aqueous conversion of [Ni(C5H10NO2S)(H2O)3]⁺ (octahedral, triplet, ligand bound by 1 amine N, 1 carboxyl O and 1 thioether S) to [Ni(C5H10NO2S)(H2O)4]⁺ (octahedral, triplet, ligand bound by 1 amine N and 1 thioether S), balanced by liquid water; ligand, in any protonation state: L-methioninate by PBE0-D3(BJ)/SMD//B3LYP-D4 with no outer waters (remark: not checked against measurements) → standard Gibbs energy change (ΔG°, 25 °C) 29.1 kJ/mol
the aqueous conversion of [Cu(C2H3N3)2(H2O)3]²⁺ (square pyramidal, doublet, ligand bound by 2 ring N, protonated at ring N ×2) to [Cu(C2H3N3)2(H2O)4]²⁺ (octahedral, doublet, ligand bound by 2 ring N, protonated at ring N ×2), balanced by liquid water; ligand, in any protonation state: 1,2,4-triazole by ωB97M-V/SMD//B3LYP-D4 with 12 explicit outer waters and a learned potential's vibrations (remark: not checked against measurements; unsure by about 10 kJ/mol) → standard Gibbs energy change (ΔG°, 25 °C) 11.0 kJ/mol
the aqueous conversion of [Cu(C5H5N)(H2O)2]⁺ (distorted T-shaped, singlet, ligand bound by 1 ring N) to [Cu(C5H5N)(H2O)3]⁺ (tetrahedral, singlet, ligand bound by 1 ring N), balanced by liquid water; ligand, in any protonation state: pyridine by LC-ωPBE-D3(BJ)/SMD//B3LYP-D4 with no outer waters (remark: not checked against measurements) → standard Gibbs energy change (ΔG°, 25 °C) 10.4 kJ/mol
aqueous conversion of [La(C2H4NO2)(H2O)8]²⁺ (tricapped trigonal prismatic, singlet, ligand bound by 1 carboxyl O) to [La(C2H4NO2)(H2O)7]²⁺ (dodecahedral, singlet, ligand bound by 1 carboxyl O), balanced by liquid water; ligand, in any protonation state: glycinate by ωB97M-V/SMD//B3LYP-D4 with no outer waters (remark: not checked against measurements) → standard Gibbs energy change (ΔG°, 25 °C) -7.5 kJ/mol
aqueous conversion of [Co(C3H4N2)(OH)(H2O)4]⁺ (octahedral, quartet, ligand bound by 1 ring N, protonated at ring N) to [Co(C3H3N2)(H2O)5]⁺ (octahedral, quartet, ligand bound by 1 ring N), balanced by liquid water; ligand, in any protonation state: pyrazole by ωB97M-V/SMD//B3LYP-D4 with 12 explicit outer waters and a learned potential's vibrations (remark: not checked against measurements; unsure by about 10 kJ/mol) → standard Gibbs energy change (ΔG°, 25 °C) 2.0 kJ/mol
aqueous conversion of [WO2(C2H4NO2)(OH)(H2O)] (distorted octahedral, singlet, ligand bound by 1 amine N and 1 carboxyl O) to [WO2(C2H5NO2)(OH)2] (trigonal bipyramidal, singlet, ligand bound by 1 carboxyl O, protonated at amine N), balanced by liquid water; ligand, in any protonation state: glycinate by PBE0-D3(BJ)/SMD//B3LYP-D4 with no outer waters (remark: not checked against measurements) → standard Gibbs energy change (ΔG°, 25 °C) -3.8 kJ/mol
conversion of singlet octahedral [CdF(H2O)5]⁺ to singlet trigonal bipyramidal [CdF(H2O)4]⁺ in aqueous solution, mass-balanced with liquid-phase water by r²SCAN-D4/SMD//B3LYP-D4 with no outer waters (remark: not checked against measurements) → standard Gibbs energy change (ΔG°, 25 °C) 9.3 kJ/mol
aqueous conversion of [Y(C6H5O7)(H2O)5] (dodecahedral, singlet, ligand bound by 1 alcohol OH and 2 carboxyl O, protonated at coordinated alcohol O) to [Y(C6H5O7)(H2O)6] (capped square antiprismatic, singlet, ligand bound by 1 alcohol OH and 2 carboxyl O, protonated at coordinated alcohol O), balanced by liquid water; ligand, in any protonation state: citrate by PBE0-D3(BJ)/SMD//B3LYP-D4 with no outer waters (remark: not checked against measurements) → standard Gibbs energy change (ΔG°, 25 °C) 20.3 kJ/mol
aqueous conversion of [Zn(C4H4O6)(OH)(H2O)3]⁻ (distorted trigonal bipyramidal, singlet, ligand bound by 1 carboxyl O, protonated at alcohol O ×2) to [Zn(C4H4O6)(OH)(H2O)]⁻ (trigonal bipyramidal, singlet, ligand bound by 1 alcohol OH and 2 carboxyl O, protonated at alcohol O and coordinated alcohol O), balanced by liquid water; ligand, in any protonation state: L-tartrate by r²SCAN-D4/SMD//B3LYP-D4 with no outer waters (remark: not checked against measurements) → standard Gibbs energy change (ΔG°, 25 °C) -13.3 kJ/mol
the aqueous conversion of [Ni(C2H4NO2)(H2O)4]⁺ (octahedral, triplet, ligand bound by 1 O on N and 1 carbonyl O, protonated at amide N) to [Ni(C2H4NO2)(H2O)3]⁺ (square pyramidal, triplet, ligand bound by 1 O on N and 1 carbonyl O, protonated at amide N), balanced by liquid water; ligand, in any protonation state: acetohydroxamate by LC-ωPBE-D3(BJ)/SMD//B3LYP-D4 with no outer waters (remark: not checked against measurements; a structure keeps a stray imaginary mode) → standard Gibbs energy change (ΔG°, 25 °C) 14.9 kJ/mol
aqueous conversion of [Ba(C5H7O2)(H2O)7]⁺ (distorted tricapped trigonal prismatic, singlet, ligand bound by 2 carbonyl O) to [Ba(C5H7O2)(H2O)5]⁺ (capped octahedral, singlet, ligand bound by 2 carbonyl O), balanced by liquid water; ligand, in any protonation state: acetylacetonate by LC-ωPBE-D3(BJ)/SMD//B3LYP-D4 with no outer waters (remark: not checked against measurements) → standard Gibbs energy change (ΔG°, 25 °C) -8.8 kJ/mol
aqueous conversion of [VOCl2(H2O)3] (distorted octahedral, doublet) to [VOCl2(H2O)2] (square pyramidal, doublet), mass-balanced with liquid-phase water by LC-ωPBE-D3(BJ)/SMD//B3LYP-D4 with no outer waters (remark: not checked against measurements) → standard Gibbs energy change (ΔG°, 25 °C) -1.7 kJ/mol
aqueous conversion of [Cr(OH)4(H2O)2]⁻ (octahedral, quartet) to [Cr(OH)4(H2O)]⁻ (square pyramidal, quartet), mass-balanced with liquid-phase water by ωB97M-V/SMD//B3LYP-D4 with no outer waters (remark: not checked against measurements) → standard Gibbs energy change (ΔG°, 25 °C) 20.5 kJ/mol
aqueous conversion of [Zr(CH3O3S)(OH)3(H2O)2] (distorted octahedral, singlet, ligand bound by 1 sulfuryl O) to [Zr(CH3O3S)(OH)3(H2O)] (trigonal bipyramidal, singlet, ligand bound by 1 sulfuryl O), balanced by liquid water; ligand, in any protonation state: methanesulfonate by PBE0-D3(BJ)/SMD//B3LYP-D4 with no outer waters (remark: not checked against measurements) → standard Gibbs energy change (ΔG°, 25 °C) 16.3 kJ/mol
aqueous conversion of [Ti(C5HF6O2)(OH)3(H2O)] (distorted octahedral, singlet, ligand bound by 2 carbonyl O) to [TiO(C5HF6O2)(OH)(H2O)] (square pyramidal, singlet, ligand bound by 2 carbonyl O), balanced by liquid water; ligand, in any protonation state: hexafluoroacetylacetonate by r²SCAN-D4/SMD//B3LYP-D4 with no outer waters (remark: not checked against measurements) → standard Gibbs energy change (ΔG°, 25 °C) 25.0 kJ/mol
aqueous conversion of [Ba(C2H3O2)(H2O)7]⁺ (distorted dodecahedral, singlet, ligand bound by 1 carboxyl O) to [Ba(C2H3O2)(H2O)8]⁺ (capped square antiprismatic, singlet, ligand bound by 1 carboxyl O), balanced by liquid water; ligand, in any protonation state: acetate by PBE0-D3(BJ)/SMD//B3LYP-D4 with no outer waters (remark: not checked against measurements) → standard Gibbs energy change (ΔG°, 25 °C) 11.3 kJ/mol
aqueous conversion of [Ge(C2H4NO2)(OH)3(H2O)] (distorted octahedral, singlet, ligand bound by 1 amine N and 1 carboxyl O) to [Ge(C2H4NO2)(OH)3] (trigonal bipyramidal, singlet, ligand bound by 1 amine N and 1 carboxyl O), balanced by liquid water; ligand, in any protonation state: glycinate by ωB97M-V/SMD//B3LYP-D4 with no outer waters (remark: not checked against measurements) → standard Gibbs energy change (ΔG°, 25 °C) -12.3 kJ/mol
the aqueous conversion of [Cu(C2H7NO)2(H2O)2]²⁺ (octahedral, doublet, ligand bound by 2 alcohol OH and 2 amine N, protonated at coordinated alcohol O ×2) to [Cu(C2H7NO)2(H2O)3]²⁺ (octahedral, doublet, ligand bound by 1 alcohol OH and 2 amine N, protonated at alcohol O and coordinated alcohol O), balanced by liquid water; ligand, in any protonation state: ethanolamine by PBE0-D3(BJ)/SMD//B3LYP-D4 with no outer waters (remark: not checked against measurements) → standard Gibbs energy change (ΔG°, 25 °C) 12.4 kJ/mol
the aqueous conversion of [Hf(NO3)(OH)(H2O)5]²⁺ (dodecahedral, singlet, ligand bound by 2 O) to [Hf(NO3)(OH)(H2O)4]²⁺ (pentagonal bipyramidal, singlet, ligand bound by 2 O), balanced by liquid water; ligand, in any protonation state: nitrate by PBE0-D3(BJ)/SMD//B3LYP-D4 with no outer waters (remark: not checked against measurements) → standard Gibbs energy change (ΔG°, 25 °C) -9.5 kJ/mol
aqueous conversion of [Pb(C4H4O6)(H2O)2] (square pyramidal, singlet, ligand bound by 1 alcohol OH and 2 carboxyl O, protonated at alcohol O and coordinated alcohol O) to [Pb(C4H4O6)(H2O)4] (square pyramidal, singlet, ligand bound by 1 carboxyl O, protonated at alcohol O ×2), balanced by liquid water; ligand, in any protonation state: L-tartrate by ωB97M-V/SMD//B3LYP-D4 with 12 explicit outer waters and a learned potential's vibrations (remark: not checked against measurements; unsure by about 10 kJ/mol) → standard Gibbs energy change (ΔG°, 25 °C) 20.0 kJ/mol
aqueous conversion of [In(C3H2O4)(H2O)4]⁺ (octahedral, singlet, ligand bound by 2 carboxyl O) to [In(C3H3O4)(OH)(H2O)4]⁺ (octahedral, singlet, ligand bound by 1 carboxyl O, protonated at carboxyl O), balanced by liquid water; ligand, in any protonation state: malonate by ωB97M-V/SMD//B3LYP-D4 with no outer waters (remark: not checked against measurements) → standard Gibbs energy change (ΔG°, 25 °C) 15.3 kJ/mol
aqueous conversion of [NbF4(OH)(H2O)] (distorted octahedral, singlet) to [NbF4(OH)(H2O)2] (pentagonal bipyramidal, singlet), mass-balanced with liquid-phase water by ωB97M-V/SMD//B3LYP-D4 with no outer waters (remark: not checked against measurements) → standard Gibbs energy change (ΔG°, 25 °C) 23.0 kJ/mol
aqueous conversion of [Ru(C3H6NO2)(H2O)4]²⁺ (octahedral, doublet, ligand bound by 1 amine N and 1 carboxyl O) to [Ru(C3H7NO2)(OH)(H2O)4]²⁺ (octahedral, doublet, ligand bound by 1 carboxyl O, protonated at amine N), balanced by liquid water; ligand, in any protonation state: β-alaninate by LC-ωPBE-D3(BJ)/SMD//B3LYP-D4 with no outer waters (remark: not checked against measurements) → standard Gibbs energy change (ΔG°, 25 °C) 20.7 kJ/mol
aqueous conversion of [CeF5(H2O)2]⁻ (pentagonal bipyramidal, singlet) to [CeF5(H2O)]⁻ (octahedral, singlet), mass-balanced with liquid-phase water by ωB97M-V/SMD//B3LYP-D4 with no outer waters (remark: not checked against measurements) → standard Gibbs energy change (ΔG°, 25 °C) -8.5 kJ/mol
the aqueous conversion of [Mn(OH)2(H2O)4] (octahedral, sextet) to [Mn(OH)2(H2O)3] (trigonal bipyramidal, sextet), balanced by liquid water by ωB97M-V/SMD//B3LYP-D4 with 12 explicit outer waters and a learned potential's vibrations (remark: not checked against measurements; unsure by about 10 kJ/mol) → standard Gibbs energy change (ΔG°, 25 °C) 7.0 kJ/mol
the aqueous conversion of [Cd(NO3)(H2O)5]⁺ (distorted pentagonal bipyramidal, singlet, ligand bound by 2 O) to [Cd(NO3)(H2O)5]⁺ (octahedral, singlet, ligand bound by 1 O), ligand, in any protonation state: nitrate by PBE0-D3(BJ)/SMD//B3LYP-D4 with no outer waters (remark: not checked against measurements) → standard Gibbs energy change (ΔG°, 25 °C) 3.5 kJ/mol
aqueous conversion of [CdCl(OH)(H2O)3] (distorted trigonal bipyramidal, singlet) to [CdCl(OH)(H2O)2] (tetrahedral, singlet), mass-balanced with liquid-phase water by r²SCAN-D4/SMD//B3LYP-D4 with no outer waters (remark: not checked against measurements) → standard Gibbs energy change (ΔG°, 25 °C) 0.1 kJ/mol
the aqueous conversion of [Ti(SO3)(OH)2(H2O)2] (distorted octahedral, singlet, ligand bound by 2 O) to [Ti(SO3)(OH)2(H2O)] (trigonal bipyramidal, singlet, ligand bound by 2 O), balanced by liquid water; ligand, in any protonation state: sulfite by r²SCAN-D4/SMD//B3LYP-D4 with no outer waters (remark: not checked against measurements) → standard Gibbs energy change (ΔG°, 25 °C) 12.2 kJ/mol
aqueous conversion of [Mn(C5H7O2)(H2O)4]⁺ (octahedral, sextet, ligand bound by 2 carbonyl O) to [Mn(C5H7O2)(H2O)3]⁺ (trigonal bipyramidal, sextet, ligand bound by 2 carbonyl O), balanced by liquid water; ligand, in any protonation state: acetylacetonate by r²SCAN-D4/SMD//B3LYP-D4 with no outer waters (remark: not checked against measurements) → standard Gibbs energy change (ΔG°, 25 °C) 11.6 kJ/mol
aqueous conversion of [W(OH)5(H2O)]⁻ (distorted octahedral, triplet) to [W(OH)5]⁻ (trigonal bipyramidal, triplet), mass-balanced with liquid-phase water by LC-ωPBE-D3(BJ)/SMD//B3LYP-D4 with no outer waters (remark: not checked against measurements) → standard Gibbs energy change (ΔG°, 25 °C) -5.3 kJ/mol
aqueous conversion of [Cu(C2O4)(H2O)]⁻ (distorted T-shaped, singlet, ligand bound by 2 carboxyl O) to [Cu(C2O4)(H2O)2]⁻ (tetrahedral, singlet, ligand bound by 2 carboxyl O), balanced by liquid water; ligand, in any protonation state: oxalate by ωB97M-V/SMD//B3LYP-D4 with no outer waters (remark: not checked against measurements) → standard Gibbs energy change (ΔG°, 25 °C) 14.0 kJ/mol
the aqueous conversion of [HfF(H2O)7]³⁺ (dodecahedral, singlet) to [HfF(H2O)6]³⁺ (pentagonal bipyramidal, singlet), balanced by liquid water by ωB97M-V/SMD//B3LYP-D4 with no outer waters (remark: not checked against measurements) → standard Gibbs energy change (ΔG°, 25 °C) 14.0 kJ/mol